Crystal & Symmetry & Functional & Remark & Result & measured \\
\hline
Fe-Rh-Al compound Fe₂Rh₃Al₅ & P4/mmm, tetragonal & DFT-r2SCAN & - & formation energy -0.77 eV atom⁻¹ & - \\
Fe₆Co₇Ni₁₀Si₇O₄₀ & P1, triclinic & DFT-r2SCAN & the magnetic order is undecided & magnetization M 0.24 Bohr magnetons per atom & - \\
alpha-quartz SiO2 & P3121 & DFT-r2SCAN & - & density ρ 2.63 g/cm3; formation energy ΔE_cp relative to the most competing phases -390 meV per atom; cohesion energy 6.47 eV atom⁻¹ & density 2.65 g/cm³ (β-quartz (low-temperature form, trigonal), 293 K), cohesive energy 6.41 eV per atom (α-quartz) \\
Ti₂W₃C₃ (titanium tungsten carbide) & C2/m, monoclinic & DFT-r2SCAN & - & density ρ 12.12 g/cm3; cohesion energy 7.50 eV atom⁻¹; density of states at the Fermi energy 0.246 per eV per atom & - \\
hexagonal FeInO3 & P63/mmc & DFT-r2SCAN & - & maximum magnetic moment on an individual atom 3.68 μ_B; spontaneous magnetization 0.00 T; energy change from FM to the most stable non-FM ordering -272 meV per magnetic atom & - \\
BiScO₄ (bismuth scandium oxide) & P2/c, monoclinic & DFT-r2SCAN & - & V/N 12.6 Å³/atom & - \\
Y₂PtGe (yttrium platinum germanide) & P2₁/m, monoclinic & DFT-r2SCAN & - & V/N 22.9 Å³/atom & - \\
BiGaO₃ (bismuth gallium oxide) & Pbcm, orthorhombic & r2SCAN+U+rVV10 & - & theoretical direct band gap 2.88 eV & - \\